## CoCrP₂ (001) (space group P2₁/m), film thickness 17.3 Å
PET-OMat-S (machine-learned potential) results
surface formation energy: 1.66 J/m^2

## V₁₁Mo (space group Immm)
PBEsol results
electronic density of states near the Fermi level (within about 0.4 eV): 1.507 states/eV per atom

## VNi₂Ge (010) (space group P2₁/m), film thickness 7.6 Å
PBEsol results
WF: 4.64 eV

## BaMgAgGe₂ (space group I4̄m2), In-on-Ge substitution, 1 in every 18 substituted
MACE-MPA-0 (machine-learned potential) results
substitutional energy: 0.44 eV

## 6R-TaS₂, vanadium-on-Ta substitution (site 2 of 2), 1 in every 8 substituted
r2SCAN+D3(BJ) results
electronic density of states near the Fermi level (within about 0.4 eV): 0.363 states/eV per atom
DOS spin polarization near EF: -4.33 %
total spin magnetic moment of the cell: 2.298 μB
highest spin magnetic moment among all atomic sites: 1.635 μB

## Mg₂InSbN₄ (space group Pmn2₁), Ge-on-Sb substitution, 1 in every 4 substituted
LDA results
remark: doubtful: it includes the strain energy of another functional's geometry
substitutional energy: 0.42 eV

## KZnSb (space group P63/mmc), (11-20) surface, 4.5 Å film
r2SCAN results
surface formation energy: 0.45 J/m^2

## LaIrAl₃, film with its surfaces parallel to the (100) planes, thickness t ≈ 9 Å
HSE06 results
remark: doubtful
electronic density of states near the Fermi level (within about 0.2 eV): 0.489 states/eV per atom

## TiAl₂ (001) (space group I4₁/amd), film thickness 18.1 Å
LDA results
electronic density of states near the Fermi level (within about 0.2 eV): 0.446 states/eV per atom

## BiSb₃Te₆ (space group Imm2)
r2SCAN results
mean atomic volume: 32.5 Å³ per atom

## Pt₆Ga₈Si (101̄1) (space group R3̄), film thickness 11.7 Å
r2SCAN+SOC results
remark: doubtful: it includes the strain energy of another functional's geometry
surface formation energy: 1.27 J/m^2

## KAuO2 (space group Cmcm), (100) surface, 8.7 Å film
PBEsol results
E_vac − E_CBM: 2.68 eV

## RuPt₄Pd₃ (space group I4/mmm), neutral Pd vacancy defect (next to 8 Pt and 4 Ru), 32-atom supercell
PBEsol results
electronic density of states near the Fermi level (within about 0.4 eV): 1.356 states/eV per atom

## CoIn6Bi2 (space group P-62m), (10-10) surface, 20.7 Å film
PBEsol results
WF: 4.22 eV

## Mn3PtNi4 (space group Cmmm)
r2SCAN+rVV10 results
net magnetic moment μ: 1.76 μB per atom

## Y2GeSb, (001) film, about 8 Å thick (on the ordered crystal's own axes), with La for the outermost Y
r2SCAN results
WF: 3.19 eV

## BaCuGa₃ (space group I4mm), neutral O interstitial, 25-atom simulation cell, with respect to the elemental phases
HSE06 results
remark: doubtful: it includes the strain energy of another functional's geometry
energy of formation: -2.27 eV

## ZrGa₂Al₃ (001) (space group C2/c), film thickness 15.6 Å
HSE12s results
WF: 4.04 eV

## MoPt₂ (100) (space group Immm), film thickness 5.5 Å
rev-vdW-DF2 results
electronic density of states near the Fermi level (within about 0.2 eV): 0.532 states/eV per atom

## W₂PtPd₃ (110) (space group Pmm2), film thickness 4.5 Å
r2SCAN results
WF: 5.01 eV

## Hf₆AlAs₂ (101̄0) (space group P6̄2m), film thickness 6.3 Å
HSE06 results
calculated VBM–CBM gap: 0.00 eV

## Y₂ZnIn, film with its surfaces parallel to the (110) planes, approximately 10 Å thick, with Al on the outermost In sites
PBEsol results
electronic density of states near the Fermi level (within about 0.2 eV): 1.091 states/eV per atom

## La₆RhSn₂ (space group P6̄2m)
r2SCAN results
mean atomic volume: 31.5 Å³ per atom

## Rh₃Pt₇ (space group C2/m)
PBEsol results
softest optical mode frequency at q = 0 (negative if unstable): 69.84 1/cm